First-principles data

DD-PBE0 on HSE06 geometries run on diamond cubic Si [Fd-3m], complex formed by an indium substitutional and interstitial nickel, charge 0, spin 1/2, about Cs symmetry, nucleus: Si with 4 Si at 2.33 to 2.36 Å, 4.47 Å from the atom with the most spin, mean of 2 alike (remark: the isotropic part lacks core polarization) finished: ²⁹Si a_iso = -15.5 MHz, anisotropic part b of the silicon-29 hyperfine interaction (where A∥ = a + 2b) = -3.40 MHz
DD-PBE0 on HSE06 geometries run on zinc-blende SiGe [F-43m], interstitial Co, an ordered alloy, charge 0, spin 3/2, about Td symmetry, nucleus: Si with 4 Ge at 2.41 to 2.44 Å and 1 Co at 2.44 Å, 2.44 Å from the atom with the most spin, mean of 4 alike (remark: the isotropic part lacks core polarization) finished: ²⁹Si a_iso = -9.69 MHz, anisotropic part b of the silicon-29 hyperfine interaction (where A∥ = a + 2b) = 0.71 MHz
PBEsol on HSE06 geometries run on cubic In2O3, complex formed by a molybdenum-for-indium substitution and a silicon-for-indium substitution, charge +2, spin 1, on the In site with 6 O at a mean 2.19 Å and the In site with 6 O at a mean 2.19 Å, about C1 symmetry, nucleus: Si with 4 O at 1.68 to 1.70 Å, part of the defect, 3.38 Å from the atom with the most spin (remark: the isotropic part lacks core polarization) finished: ²⁹Si a_iso = -4.15 MHz, anisotropic part b of the silicon-29 hyperfine interaction (where A∥ = a + 2b) = -0.27 MHz
PBEsol on HSE06 geometries run on 4H-SiC, complex formed by a sulfur-for-carbon substitution and the silicon vacancy, 4H polytype, charge +1, spin 3/2, on the hexagonal site of Si and the quasi-cubic site of C, about Cs symmetry, nucleus: Si with 4 C at 1.84 to 1.89 Å, 1.84 Å from the atom with the most spin, mean of 4 alike (remark: a state with opposed spins is lower; the ground state is unsure; the isotropic part lacks core polarization) finished: ²⁹Si a_iso = 8.18 MHz, anisotropic part b of the silicon-29 hyperfine interaction (where A∥ = a + 2b) = 0.12 MHz